Calculated properties

When an ultrathin sheet of rhombohedral BiSbTe₃ in #160 (1 monolayer) is calculated with MACE-MPA-0+D3(BJ) (machine-learned potential), the cleaving energy is 0.51 J m-2.
We ran PBE+D3(BJ) on an ultrathin sheet of monoclinic ordered Hf₀.₇₅Ti₀.₂₅S₂ in #10 (1 monolayer) and found that its electron affinity χ is 5.57 eV.
When a (100)-cut slab of ordered PtGe₀.₅Si₀.₅ (ca. 7 Å thick, in the ordered crystal's own setting) is calculated with DFT (LDA), the electronic DOS in a window of about ±0.2 eV centered on the Fermi energy is 0.413 states/eV per atom.
We ran MACE-MPA-0+D3(BJ) (machine-learned potential) on the (100) surface of HfZrSe4 in I-4m2 (10.5 Å film) and found that its surface energy is 0.41 J m-2.
We ran DFT-r2SCAN on a neutral aluminum interstitial (Alᵢ) in wurtzite AlP in #186 (supercell size: 36 atoms) and found that its greatest distance moved by any host atom is 0.076 Å.
When the (111) surface of L12 ScPd3 in Pm-3m (6.8 Å film) is calculated with DFT-PBE (remark: doubtful: it includes the strain energy of another functional's geometry), the surface energy is 1.50 J m-2.
When a neutral vacancy on the germanium sublattice (V_Ge) (site 2 of 3) in trigonal ordered Ge₀.₃₇₅Si₀.₆₂₅ in #156 (supercell size: 32 atoms, chemical potential limit: Si-rich) is calculated with DFT-PBE (remark: doubtful: it includes the strain energy of another functional's geometry), the E_form is 3.14 eV.
We ran HSEsol on a (001)-oriented surface of baddeleyite-type NOTa (7.6 Å thick film) and found that its E_vac − E_VBM is 7.72 eV.
When orthorhombic CaHf₄O₁₂SnZn₂ in #71 is calculated with DFT-PBE (remark: doubtful: it includes the strain energy of another functional's geometry), the mixing enthalpy with respect to Im3̄ SnZn₃Hf₄O₁₂ and Im3̄ SnCa₃Hf₄O₁₂ is 9.649 meV/atom.
When an ultrathin sheet of monoclinic Hf₃SSe₅ in #8 (1 monolayer) is calculated with PBE+D3(BJ), the ΔE_f is -1.28 eV per atom.
When monoclinic ordered Sb₂Se₁.₂₅S₁.₇₅ in #6 is calculated with PBE+D3(BJ), the average bond length from Se to its 2 closest atoms is 2.739 Å.
We ran DFT-r2SCAN on Si5Ge3Sn2 in R3m and found that its ΔE_f is 0.10 eV per atom.